formula	space group	system	theory	remark	result
monoclinic HfO2	P21/c	S on O's site next to a vacancy of O, on the O site with 3 Hf neighbours at a mean 2.08 Å and the O site with 3 Hf neighbours at a mean 2.08 Å, net spin 0 μB at charge 0 and 1 μB at charge -1, in a metastable form at charge 0	HSE06	one charge is never the lowest (negative U); such values missed their lab check	relaxation energy in charge state 0, from the equilibrium geometry of charge state -1 0.87 eV; Huang–Rhys S of the final charge state 0 after a vertical transition at the geometry of charge state -1 27; effective mode energy in charge state 0, one-dimensional 0/-1 configuration coordinate 24 meV; effective mode energy in charge state -1, one-dimensional 0/-1 configuration coordinate 24 meV
sapphire (Al₂O₃)	-	interstitial Al, total magnetic moment 0 μB for q = +3 and 1 μB for q = +2	r2SCAN	one charge is never the lowest (negative U); from an extrapolated curve; such values missed their lab check	relaxation energy in charge state +2, from the equilibrium geometry of charge state +3 2.87 eV; Huang–Rhys S of the final charge state +2 after a vertical transition at the geometry of charge state +3 48
diamond cubic Si	Fd-3m	interstitial Si, net spin 1 μB at charge +1 and 0 μB at charge 0, in a metastable form at charge 0	r2SCAN	one charge is never the lowest (negative U); such values missed their lab check	relaxation energy in charge state +1, from the equilibrium geometry of charge state 0 0.40 eV; relaxation energy in charge state 0, from the equilibrium geometry of charge state +1 0.19 eV
3C-SiC	F-43m	F on C's site, net spin 0 μB at charge +3 and 1 μB at charge +2	r2SCAN	such values missed their lab check	relaxation energy in charge state +3, from the equilibrium geometry of charge state +2 0.18 eV; Huang–Rhys S of the final charge state +3 after a vertical transition at the geometry of charge state +2 2.5; effective mode energy in charge state +3, one-dimensional +3/+2 configuration coordinate 54 meV; relaxation energy in charge state +2, from the equilibrium geometry of charge state +3 0.16 eV; Huang–Rhys S of the final charge state +2 after a vertical transition at the geometry of charge state +3 2.2; effective mode energy in charge state +2, one-dimensional +3/+2 configuration coordinate 52 meV